Simulation summary

We ran DFT-LDA on LiSrTlCl6 (P312) (remark: doubtful: it includes the strain energy of another functional's geometry) and found that its formation energy is -1.67 eV per atom. When CaScSb (P4/nmm) is calculated with PET-OMat-S (machine-learned potential), the formation energy is -0.80 eV per atom.